DFT results

formula, space group, functional, direct-transition absorption onset at α = 1 × 10⁴ cm⁻¹ [eV], theoretical absorption onset energy minus bandgap [eV], direct-transition absorption onset at α = 10 × 10⁴ cm⁻¹ [eV], α_dir(589 nm) [per μm], ideal solar cell efficiency for a 0.5 μm thick absorber with direct absorption only [%]
Al2Na2SeS3, #5, r2SCAN shifted to the HSE06 gap, 4.56, 0.15, 5.29, 0.00, 0.0